First-principles data

According to DFT (r2SCAN), a N self-interstitial complexed with a B dopant on a Ga site in wurtzite GaN has a binding energy (positive if they attract) (B_Ga(+1) + N_i(+2) → B_Ga–N_i(+3)) of 1.58 eV, a binding energy (positive if they attract) (B_Ga(0) + N_i(+2) → B_Ga–N_i(+2)) of 1.36 eV, a binding energy (positive if they attract) (B_Ga(0) + N_i(+1) → B_Ga–N_i(+1)) of 0.97 eV, a binding energy (positive if they attract) (B_Ga(0) + N_i(0) → B_Ga–N_i(0)) of 1.46 eV and a binding energy (positive if they attract) (B_Ga(0) + N_i(-1) → B_Ga–N_i(-1)) of 1.60 eV.

At the hybrid DFT (HSE06) level, an interstitial F atom complexed with an Al dopant on a Si site in alpha-quartz SiO2 [No. 154] (remark: Al_Si–F_i can rearrange into a lower defect; F_i can rearrange into a lower defect) shows a binding energy (positive if they attract) (Fermi level at mid-gap) of -1.04 eV and a binding energy (positive if they attract) (Fermi level at the conduction band's bottom) of -1.04 eV.

According to DFT (r2SCAN), Be on Al's site next to Mg on Al's site in wurtzite AlN [P63mc] has a binding energy (positive if they attract) (Be_Al(0) + Mg_Al(0) → Be_Al–Mg_Al(0)) of 0.10 eV, a binding energy (positive if they attract) (Be_Al(0) + Mg_Al(-1) → Be_Al–Mg_Al(-1)) of 0.12 eV and a binding energy (positive if they attract) (Be_Al(-1) + Mg_Al(-1) → Be_Al–Mg_Al(-2)) of -0.55 eV.

According to DFT (r2SCAN), a Te dopant on an As site complexed with a Te dopant on an As site in zinc blende AlAs has a binding energy (positive if they attract) (Te_As(+1) + Te_As(+1) → Te_As–Te_As(+2)) of -0.36 eV.